First-principles data

NaLi2Sb (Fm-3m), (110) surface, 21.5 Å film; r2SCAN; surface energy per unit area: 0.55 J/m²
(110)-oriented Pd4Pt surface (I4/m, no. 87), 4.3 Å film; PBEsol; surface energy per unit area: 2.06 J/m²
(111)-oriented L12-ordered CoPt3 surface, 8.8 Å film; PET-OMat-S (machine-learned potential); surface energy per unit area: 1.57 J/m²
(10-10)-oriented NbPdSi surface (P-62m, no. 189), 3.7 Å film; LDA (remark: doubtful: it includes the strain energy of another functional's geometry); surface energy per unit area: 2.57 J/m²
Ru3GaAl2 (Cmmm), (010) surface, 12.6 Å film; HSE03 (remark: doubtful: it includes the strain energy of another functional's geometry); surface energy per unit area: 2.52 J/m²
(100)-oriented Ca2O4Zr surface (Pbam, no. 55), 14.2 Å film; HISS (remark: doubtful: it includes the strain energy of another functional's geometry); surface energy per unit area: 1.54 J/m²
(001)-oriented VW surface (P4/nmm, no. 129), 12.2 Å film; r2SCAN+SOC (remark: doubtful: it includes the strain energy of another functional's geometry); surface energy per unit area: 4.07 J/m²
(110)-oriented O4WZr surface (I41/amd, no. 141), 3.5 Å film; r2SCAN+rVV10; surface energy per unit area: 1.14 J/m²
MoFeRhNi (I-4m2), (100) surface, 3.6 Å film; PBEsol; surface energy per unit area: 2.88 J/m²
(100)-oriented In3Zn2 surface (P4/mbm, no. 127), 14.4 Å film; r2SCAN; surface energy per unit area: 0.48 J/m²
(010)-oriented N6TaTi5 surface (C2/m, no. 12), 9.0 Å film; r2SCAN; surface energy per unit area: 2.70 J/m²
(110)-oriented Al2MoRu3 surface (P4/mmm, no. 123), 4.2 Å film; r2SCAN; surface energy per unit area: 2.55 J/m²
PbZrO3 (P21/c), (110) surface, 8.7 Å film; MS-PBEl (remark: doubtful: it includes the strain energy of another functional's geometry); surface energy per unit area: 0.64 J/m²
(11-20)-oriented SeSiY2 surface (R-3m, no. 166), 8.1 Å film; mBEEF (remark: doubtful: it includes the strain energy of another functional's geometry); surface energy per unit area: 1.21 J/m²
Hf2Ni3CuAl2 (P3m1), (11-20) surface, 10.2 Å film; HSE06 (remark: doubtful: it includes the strain energy of another functional's geometry); surface energy per unit area: 2.24 J/m²
(110)-oriented Au2CaMg surface (P4/mmm, no. 123), 9.7 Å film; r2SCAN+SOC (remark: doubtful: it includes the strain energy of another functional's geometry); surface energy per unit area: 0.73 J/m²
(11-20)-oriented Pt2SnU surface (P63/mmc, no. 194), 6.2 Å film; PBEsol; surface energy per unit area: 1.44 J/m²
(11-20)-oriented Au3BaSi surface (R3m, no. 160), 16.9 Å film; LDA (remark: doubtful: it includes the strain energy of another functional's geometry); surface energy per unit area: 1.26 J/m²
(001)-oriented Ni8Sb surface (I4/mmm, no. 139), 7.2 Å film; PET-OMat-S (machine-learned potential); surface energy per unit area: 1.96 J/m²
(11-20)-oriented calcium nitride bromide surface (R-3m, no. 166), 3.7 Å film; MACE-MPA-0 (machine-learned potential); surface energy per unit area: 0.57 J/m²
(001)-oriented tin dioxide surface (Pnma, no. 62), 5.6 Å film; PBEsol+D3 (remark: doubtful: it includes the strain energy of another functional's geometry); surface energy per unit area: 0.95 J/m²
(110)-oriented MoNb4 surface (I4/m, no. 87), 15.4 Å film; LDA (remark: doubtful: it includes the strain energy of another functional's geometry); surface energy per unit area: 2.88 J/m²
AuSnSb (P213), (001) surface, 13.3 Å film; PBEsol; surface energy per unit area: 0.51 J/m²
(110)-oriented Mg4NiRh surface (P4/mmm, no. 123), 11.0 Å film; TM (remark: doubtful: it includes the strain energy of another functional's geometry); surface energy per unit area: 1.48 J/m²